## Ag2MnCr2S6 (C2/m)
GGA-PBEsol results
magnetization M: 0.82 μ_B/atom

## tetragonal CsBr₂F (P4/mmm)
HSE results
mean atomic volume: 34.4 Å³ per atom

## Ti2NiAs (P21/m)
r²SCAN+rVV10 results
mean atomic volume: 14.7 Å³ per atom

## tetragonal ZnNiPtTi (I4̄m2)
vdW-DF3-opt1 results
mean density of states in a window of roughly ±0.4 eV centred on E_F: 0.689 states/eV per atom

## trigonal Ga₃In₃N₅As (P3m1)
r²SCAN results
lattice parameter along the a axis: 6.958 angstrom
lattice constant c: 17.38 angstrom

## monoclinic Ga₂In₂STe₅ (Cm)
GGA-PBEsol results
mean atomic volume: 31.2 Å³ per atom

## Ti4SnSiN2 (P-6m2), P substituting for N, 1 in 8
r²SCAN results
mean density of states in a window of roughly ±0.4 eV centred on E_F: 0.587 states/eV per atom

## rhombohedral Al₆Ge₅ (R3̄c), substitutional Sn impurity at the Ge site (Sn(Ge)) (6-fold site), substituted fraction x = 1/20
PBEsol+D3(BJ) results
remark: doubtful: it includes the strain energy of another functional's geometry
energy of substitution: 0.41 eV

## (0 1 0) orthorhombic Ni₅Pt₆P surface (Immm), t_film = 10.4 Å
GGA-PBEsol results
magnetization M: 0.33 μ_B/atom

## rhombohedral SnMgGe₂O₆ (R3), 2D sheet, layer count 2
vdW-DF2 results
remark: doubtful
conduction band minimum below the vacuum level: 3.11 eV

## HfTi2Ru2NiGa2Al (Amm2)
GGA-PBEsol results
ΔH_f: -0.58 eV atom⁻¹

## tetragonal AgPt₃La₂Si₄ (P4̄m2)
vdW-DF-cx results
mean density of states in a window of roughly ±0.4 eV centred on E_F: 0.438 states/eV per atom
shear modulus (VRH average): 66.07 GPa
E_VRH: 172.0 GPa
c11: 236.2 GPa
c12: 77.91 GPa
c13: 113.2 GPa

## triclinic W₂Nb₂Se₅Te₃ (P1), substitutional Bi impurity at the Te site (Bi(Te)) (site 3 of 3), substituted fraction x = 1/6
DFT-LDA results
remark: doubtful: it includes the strain energy of another functional's geometry
energy of substitution: 0.85 eV

## tetragonal In₄Cu₃Mn (I4/mmm)
BEEF-vdW results
mean density of states in a window of roughly ±0.4 eV centred on E_F: 0.379 states/eV per atom
DOS spin polarization near E_F: 4.47 %
largest local spin magnetic moment μ_spin: 3.247 μ_B

## Fe8Co (I4/mmm)
GGA-PBEsol results
magnetization M: 2.23 μ_B/atom

## (0 0 1) orthorhombic SnO₂ surface (Pnma), t_film = 11.3 Å
r²SCAN+D3(BJ) results
remark: doubtful: it includes the strain energy of another functional's geometry
E_surf: 1.00 J m-2